zinc-blende BP (F-43m), molybdenum dopant on a boron site, charge -1, no free-carrier scattering, 1e20 defects/cm³, 300 K, relaxation-time approximation by r2SCAN + T-matrix and Boltzmann transport (remark: this method missed its lab check on dopants that give free carriers) -> phonon frequency (below which 50% of the heat is carried) 5.3 THz, phonon mean free path (below which 50% of the heat is carried) 130 nm
the gas-phase dissociation tBuBr → CH3CBrCH3 + CH3, parent molecule: tert-butyl bromide by PBE0-D3(BJ)//ωB97X-D3(BJ) (remark: not checked against measurements) -> bond dissociation energy at 0 K 3.54 eV
Mo_n (n = 2) on an α-cristobalite SiO2(101) slab carrying 4.9 surface NH2 groups/nm², lowest form found, unreacted with the surface by HSE06+D3(BJ)//r2SCAN+rVV10 (remark: the same calculation in r2SCAN+rVV10 missed its lab check; may include a change of the surface itself; the surface is metastable, as it has a lower form) -> binding energy per atom against free atoms (positive if bound) 1.93 eV
amorphous form of InGaZnO4, O atom (bonded to 1 In and 2 Ga; to 2 In and 2 Ga without the defect; 2.40 Å from the defect) at an O vacancy holding two H (charge +2; as one H on metal and a hydroxyl; the missing O was bonded to 1 In and 2 Ga; nearest metals Ga at 1.9 Å, Ga at 2.1 Å, In at 2.3 Å, Zn at 2.9 Å and Zn at 3.1 Å) by HSE06 on r2SCAN geometries (remark: such values missed their lab check; a learned potential made the glass; includes a lasting rearrangement of the glass) -> quadrupole coupling C_Q of ¹⁷O 4.56 MHz
amorphous In2O3, hydroxyl's O at interstitial H (charge -1; with two electrons trapped on metals) by LAK on r2SCAN geometries (remark: such values missed their lab check; a learned potential made the glass; most sites may ionize in a larger cell; some sites aren't minima in HSE06; most sites include a lasting rearrangement of the glass; most sites are probably less stable than at charge +1) -> size of the quadrupole coupling C_Q of ¹⁷O (mean over 16 sites) 5.24 MHz, size of the quadrupole coupling C_Q of ¹⁷O (lowest of 16 sites) 3.71 MHz, size of the quadrupole coupling C_Q of ¹⁷O (highest of 16 sites) 6.80 MHz, scatter (1σ) of the size of the quadrupole coupling C_Q of ¹⁷O (over 16 sites) 0.96 MHz
the reaction Ru(CH3)Cl(CO)3* + H* → RuCl(CO)3* + CH4* on Al-terminated RuAl(100) by rev-vdW-DF2 (remark: this method puts whole depositions too far uphill) -> reaction energy (each species adsorbed separately) -0.96 eV
gaseous ZnCl(OCH2CF3), name: chloro(2,2,2-trifluoroethoxo)zinc by binary-encounter-Bethe (BEB) theory on Hartree-Fock orbitals with an ωB97M-V threshold (remark: not checked against measurements) -> peak total electron-impact ionization cross section 12.8 Å², electron energy at the peak of the ionization cross section 100 eV
bare W(100), one impact of a neutral 25 eV He atom, incident along the normal, on a line that passes 1.65 Å from W at the top and 1.80 Å from W at the top, slab at 0 K, at the moment of the greatest force on the projectile by RPBE on r2SCAN geometries (remark: not checked against measurements; one trajectory, not a mean) -> potential energy (relative to the slab at rest and the projectile far away) 22.14 eV
aqueous half-reaction [Ge(OH)3(H2O)2]⁺ + 2 H⁺ + 2 e⁻ ⇌ [Ge(OH)(H2O)2]⁺ + 2 H2O by PBE0-D3(BJ)/SMD//B3LYP-D4 with 12 explicit outer waters (remark: the method's mean absolute error on like measurements is 0.19 V) -> standard reduction potential vs SHE -0.22 V
amorphous multicomponent oxide with In, Ga and Zn cations in a mole ratio of 4:2:3, O atom (bonded to 1 In, 2 Ga and 1 Zn; 2.97 Å from the defect) at an O vacancy holding one H (charge -1; as H on metal; the missing O was bonded to 1 In, 1 Ga and 2 Zn; nearest metals In at 1.4 Å, In at 2.1 Å, In at 2.1 Å, Zn at 3.0 Å and Ga at 3.4 Å) by r2SCAN (remark: not checked against measurements; a learned potential made the glass; metals trap two of the electrons, and in HSE06 such forms are almost never as stable as charge +1; without the cell's charged background, about 0.2 eV higher per unit of positive charge; with the core hole its sign may differ) -> initial-state O 1s binding-energy shift (relative to its element's mean in the defect-free film) 0.89 eV, initial-state O 1s binding-energy shift (relative to the same atom without the defect) -0.08 eV
amorphous multicomponent oxide with In, Ga and Zn cations in a mole ratio of 1:3:2, O vacancy (charge +1; the missing O was bonded to 2 Ga and 1 Zn; nearest metals Ga at 1.9 Å, Zn at 2.0 Å, Ga at 2.2 Å, Ga at 3.7 Å and Zn at 3.9 Å) by HSE06 on r2SCAN geometries (remark: not checked against measurements; a learned potential made the glass; this form is never the stable one in HSE06) -> standard deviation of the whole ESR pattern from In, Ga and H hyperfine splittings 35.7 mT, standard deviation of the whole ESR pattern from In, Ga and H hyperfine splittings (without the nucleus that adds most) 5.6 mT, participation ratio of the spin (as a share of a cell of about 170 atoms) 0.051
amorphous In-Ga-Zn oxide (In:Ga:Zn = 5:1:6), In atom (bonded to 5 O; to 4 O without the defect; 3.44 Å from the defect) at interstitial H (charge -1; as H on metal; nearest metals Zn at 1.7 Å, Zn at 1.7 Å, Ga at 2.8 Å, Zn at 3.0 Å and In at 3.1 Å) by r2SCAN (remark: such values missed their lab check, which had only other elements; a learned potential made the glass; usually not the lowest form at this charge) -> quadrupole coupling C_Q of ¹¹⁵In 265 MHz, field-gradient asymmetry η 0.20